First-principles data

With r²SCAN+rVV10, we obtain for rhombohedral Hf2CrMn3 (R-3m) (uniaxial strain ε = +1.5% along [1-100]) (remark: doubtful) a density of states N(E) averaged over approximately E_F ± 0.2 eV of 0.640 states/eV per atom, a spin polarization near the Fermi level of 1.08 % and a largest on-site spin moment of 2.821 μ_B. With r²SCAN, we obtain for V5Si (Cmmm) a density of states N(E) averaged over approximately E_F ± 0.2 eV of 0.839 states/eV per atom, a directionally averaged bare plasma frequency of 3.372 eV and a bulk resistivity × MFP, directional mean of 13.20 10⁻¹⁶ Ω m². Calculations on hexagonal NaAgS (P-6m2) with GGA-PBEsol yield a density of states N(E) averaged over approximately E_F ± 0.2 eV of 0.047 states/eV per atom, a G_VRH of 9.50 GPa, an aggregate Young's modulus Y (VRH) of 26.54 GPa, a C11 of 99.95 GPa, a C12 of 89.71 GPa and a C13 of 11.23 GPa. Calculations on face-centered tetragonal In (+3% biaxial strain in (100), no Poisson relaxation) with HISS yield a density of states N(E) averaged over approximately E_F ± 0.2 eV of 0.382 states/eV per atom and an avg. Fermi velocity v_F of 17.46 10⁵ m/s. Calculations on orthorhombic Ba2CuNiGe6 (Amm2) with GGA-PBEsol yield a density of states N(E) averaged over approximately E_F ± 0.2 eV of 0.330 states/eV per atom. Calculations on orthorhombic AlNb2Mo3 (Cmmm) with r²SCAN+SOC yield a density of states N(E) averaged over approximately E_F ± 0.2 eV of 0.732 states/eV per atom. With r²SCAN, we obtain for cubic Y2CuAu (Fm-3m) (in the unit cell of Y2CuGa) a density of states N(E) averaged over approximately E_F ± 0.2 eV of 0.527 states/eV per atom and an avg. Fermi velocity v_F of 4.943 10⁵ m/s. With HSE, we obtain for BaCuGa3 (I4mm) (on the lattice of BaCuSn3) a density of states N(E) averaged over approximately E_F ± 0.2 eV of 0.514 states/eV per atom. Calculations on MgHf2C (P63/mmc) (on the lattice of MgTi2C) with GGA-PBEsol yield a density of states N(E) averaged over approximately E_F ± 0.2 eV of 0.747 states/eV per atom. With rSCAN, we obtain for Ba2PdAgC (P4/mmm) a density of states N(E) averaged over approximately E_F ± 0.2 eV of 0.484 states/eV per atom. With HSE, we obtain for Co2NiIn3 (C2/m) a density of states N(E) averaged over approximately E_F ± 0.2 eV of 0.302 states/eV per atom. With r²SCAN, we obtain for trigonal Pd3SeS5 (P3m1) (remark: doubtful) a density of states N(E) averaged over approximately E_F ± 0.2 eV of 0.327 states/eV per atom. Calculations on rhombohedral InSnO2 (R-3m) with SOGGA yield a density of states N(E) averaged over approximately E_F ± 0.2 eV of 0.127 states/eV per atom. Calculations on Cr5Pb (Cmmm) (on the lattice of V5Pb) with r²SCAN (remark: doubtful) yield a density of states N(E) averaged over approximately E_F ± 0.2 eV of 0.532 states/eV per atom, a spin polarization near the Fermi level of 8.03 % and a largest on-site spin moment of 3.120 μ_B. Calculations on orthorhombic Mg2In (Immm) with HSE yield a density of states N(E) averaged over approximately E_F ± 0.2 eV of 0.309 states/eV per atom, an avg. Fermi velocity v_F of 12.11 10⁵ m/s, a G_VRH of 18.06 GPa, an aggregate Young's modulus Y (VRH) of 47.45 GPa, a Poisson's ratio ν_H in the Hill approximation of 0.313 and a v_L (polycrystal) of 4.102 km/s. With GGA-PBEsol, we obtain for monoclinic Sc3Se2Te2 (C2/m) a density of states N(E) averaged over approximately E_F ± 0.2 eV of 0.380 states/eV per atom, a G_VRH of 33.65 GPa, an aggregate Young's modulus Y (VRH) of 82.43 GPa, a Poisson's ratio ν_H in the Hill approximation of 0.225, a v_L (polycrystal) of 4.248 km/s and a v_t (polycrystal) of 2.531 km/s.